PaAuNaTe$_{3}$ (P2$_{1}$/m, #11)
functional: r²SCAN+rVV10 shifted to the HSE06 gap
static index of refraction (electronic only): 3.09
refractive index at a wavelength of 589 nm: 3.58
long-wavelength refractive-index anisotropy: 0.210
birefringence value (Δn) at λ = 589 nm: 0.185
E$_{onset}$ (direct absorption, α = 1/μm): 0.93 eV

Hg$_{2}$Cs$_{2}$GeBr$_{4}$ (I4/mmm, #139)
functional: r²SCAN+rVV10 shifted to the HSE06 gap
static index of refraction (electronic only): 3.86

Ag$_{2}$CaF$_{6}$ (P$\bar{1}$, #2)
functional: r²SCAN+rVV10 shifted to the HSE06 gap
static index of refraction (electronic only): 1.78
ε$_{∞}$: 3.19
refractive index at a wavelength of 589 nm: 1.89
long-wavelength refractive-index anisotropy: 0.428
birefringence value (Δn) at λ = 589 nm: 0.591
Abbe number: 6.0

CuFr$_{2}$F$_{8}$ (I4/mmm, #139)
functional: r²SCAN shifted to the HSE06 gap
static index of refraction (electronic only): 1.72
ε$_{∞}$: 2.98
refractive index at a wavelength of 589 nm: 1.81
long-wavelength refractive-index anisotropy: 0.198
birefringence value (Δn) at λ = 589 nm: 0.295
E$_{onset}$ (direct absorption, α = 1/μm): 3.04 eV